When Sc4O in Cmce is calculated with DFT (r2SCAN), the percentage change in lattice constant a for a volume change of 1% is 0.31, the relative change in lattice constant b (%) for a volume expansion of 1% is 0.36 and the percentage change in lattice constant c for a volume change of 1% is 0.33. When gamma-silver sulfide iodide is calculated with DFT (r2SCAN), the percentage change in lattice constant a for a volume change of 1% is 0.27 and the percentage change in lattice constant c for a volume change of 1% is 0.47.